Cs2IF (R-3m) by diffusion Monte Carlo on cohesion (with LDA's fixed nodes) -> DMC cohesive energy 3.24 eV atom⁻¹